DFT results

HSE06 predicts that interstitial Al in galena (PbS) (space group Fm-3m) (remark: a further charge may be stable; a lower state may be missing; this method missed its lab check) has a max. stable charge state q of 3 e and a lowest stable charge state q of 0.00 e.